{"formula": "wurtzite CoO(0001) with 5.7 bridging OH per nm² (a model of cobalt's native oxide), carrying the product of O-H* + Mo(NMe2)4 → O-Mo(NMe2)3* + HNMe2", "case": "H2 adsorbed, supercell area 1.40 nm², p_gas = 10 Pa", "xc": "transition-state theory on HSE06-D3(BJ)//r²SCAN+rVV10", "remark": "not checked against measurements; the precursor's own reaction is doubtful; the reference surface relaxed to a lower form", "log10 of the equilibrium fractional coverage of the molecular (non-dissociated) precursor state at 250 °C, ignoring its reactions": -7.8}